formula  symmetry  system  method  remark  result
wurtzite GaN  P63mc  interstitial Mo, in its lowest form at each charge  r²SCAN  not checked against measurements  lowest diagonal component of the elastic dipole tensor in its principal axes, for charge state +1 and a Fermi level at the valence band edge (positive if it swells the crystal) 17.9 eV; median eigenvalue of P_ij for q = +1 and E_F = E_v (positive = lattice expansion) 25.5 eV; largest elastic dipole eigenvalue at charge +1, Fermi energy at the valence-band maximum (positive if the lattice expands) 25.5 eV
Si  -  carbon interstitial adjacent to the hydrogen interstitial (C_i–H_i), ground-state configuration in each charge state  r²SCAN  -  lowest diagonal component of the elastic dipole tensor in its principal axes, for charge state -1 and a Fermi level at the valence band edge (positive if it swells the crystal) -5.6 eV; median eigenvalue of P_ij for q = -1 and E_F = E_v (positive = lattice expansion) 2.8 eV; largest elastic dipole eigenvalue at charge -1, Fermi energy at the valence-band maximum (positive if the lattice expands) 14.0 eV